DFT results

PBE gives GeHfO3 (Amm2) (pressurized to 3 GPa) a maximum first-shell bond length around oxygen of 2.061 Å and a ΔV/V of -2.284 %.

BLYP predicts that Cu3LiO2 (R-3m) (pressurized to 2.5 GPa) has a hole effective mass m_h* harmonically averaged over directions of 0.508 m₀.